Calculated properties

Compound, Symmetry, Functional, Bulk modulus K [GPa]
Cd2RbKF6, Fm-3m, DFT (PBEsol), 63
Au5Ta, Amm2, DFT (r2SCAN), 168
InNi2Zr2, Cmmm, SevenNet-l3i5 (machine-learned potential), 104
CrMg2SrN4, Pmn21, DFT (PBEsol), 108
Y2GaGe2, C2/m, DFT (PBEsol), 83
AgAuPdY, I-4m2, DFT (PBEsol), 123
Cu2ZnGa2Se5, Cm, MACE-MPA-0 (machine-learned potential), 58
Nb2Rh2InSb, I-42d, PET-OMAD-S (machine-learned potential), 154
GaMnSi, I4/mmm, DFT (PBEsol), 151
Sb2TeSe2, C2/m, PET-OMat-S+D3(BJ) (machine-learned potential), 35
ZnNi2Ta, P4/mmm, DFT (r2SCAN), 192
MnFe2Ni3, P4/mmm, PET-OMat-S (machine-learned potential), 154